Calculated properties

[PBEsol ΔSCF on r²SCAN+rVV10 geometries] bare monoclinic HfO2(-111), C atom (bonded to 3 H and N; one of 4 alike) of intact adsorbed Hf(NEtMe)4, coverage 0.76 per nm² (remark: its lab check passed, but had no case like this): core-level C 1s binding energy (from the vacuum level of the adsorbate-free surface, calibrated to one measured line) = 290.06 eV
[HSE06 ΔSCF on r²SCAN+rVV10 geometries] amorphous SiO₂ surface at a coverage of 4.1 Si-CH₃ groups per nm², surface C atom (bonded to 3 H, and to C of the adsorbate; 1.1 Å above the adsorbate-free surface's top heavy atom) beside reacted HCOOH (turned into C2H5O2 (with CH3 from the slab, on Si)), adsorption density 0.69 nm⁻² (remark: its lab check passed, but had no case like this; one small patch, and a learned potential made the glass; other products may be lower): core-level C 1s binding energy (from the vacuum level of the adsorbate-free surface, calibrated to one measured line) = 290.34 eV
[HSE06 ΔSCF on r²SCAN+rVV10 geometries] H-covered Si(100)-p(2×1) with all dimers doubly occupied (one H per dimer Si), C atom (in C7H10Ru; bonded to H, 2 C and Ru; one of 4 alike) of the adsorbed product of the step Si-H* + Ru(EtCp)(dmpd) → Si-Ru(EtCp)* + Hdmpd (dmpd = 2,4-dimethylpentadienyl), adsorption density 0.85 nm⁻² (remark: its lab check passed, but had no case like this; the product may have lower forms): core-level C 1s binding energy (from the vacuum level of the adsorbate-free surface, calibrated to one measured line) = 289.83 eV
[r²SCAN ΔSCF on r²SCAN+rVV10 geometries] bare Mo(110), C atom (bonded to 3 C and Ru; C-C 1.43 to 1.50 Å, C-Ru 2.16 Å) of intact adsorbed (2,4-dimethylpentadienyl)(ethylcyclopentadienyl)ruthenium, coverage 0.89 per nm² (remark: its lab check passed, but had no case like this; partly dissociated, with a bond stretched by over 18%): core-level C 1s binding energy (from the Fermi level, calibrated to one measured line) = 284.51 eV
[r²SCAN ΔSCF on r²SCAN+rVV10 geometries] hydroxylated α-Al₂O₃(0001) termination with 15.3 μ-OH/nm², C atom (in C3H7Cl2Si; bonded to 2 H and 2 C) of the adsorbed product of the step O-H* + Si(nPr)Cl3 → O-Si(nPr)Cl2* + HCl, adsorption density 0.73 nm⁻² (remark: its lab check passed, but had no case like this; the product may have lower forms): core-level C 1s binding energy (from the vacuum level of the adsorbate-free surface, calibrated to one measured line) = 288.91 eV
[r²SCAN ΔSCF on r²SCAN+rVV10 geometries] bare Pnma-NiSi(010) (shortest cell edge along b), C atom (in CH3; bonded to 3 H, and to Si of the surface) of reacted ZnMe2 (split into CH3Zn (on Ni and Si) and CH3 (on Si)), adsorption density 0.89 nm⁻² (remark: its lab check passed, but had no case like this; the thin slab distorts; the surface is metastable, as it has a lower form; other products may be lower): core-level C 1s binding energy (from the Fermi level, calibrated to one measured line) = 283.50 eV
[PBEsol ΔSCF on r²SCAN+rVV10 geometries] bare Ru(0001), C atom (in C4CrO4; bonded to O and Cr, and to Ru of the surface) of reacted Cr(CO)6 (split into C4CrO4 (on Ru) and 2 × CO (on Ru)), coverage 0.99 per nm² (remark: its lab check passed, but had no case like this; other products may be lower): core-level C 1s binding energy (from the Fermi level, calibrated to one measured line) = 285.22 eV
[r²SCAN ΔSCF on r²SCAN+rVV10 geometries] bare RuAl(110) surface, C atom (bonded to 2 H and 2 C; one of 2 alike) of intact adsorbed tricarbonyl(1,3-cyclohexadiene)ruthenium, adsorption density 1.00 nm⁻² (remark: its lab check passed, but had no case like this; a charge-transfer final state, so the main line may lie higher): core-level C 1s binding energy (from the Fermi level, calibrated to one measured line) = 284.60 eV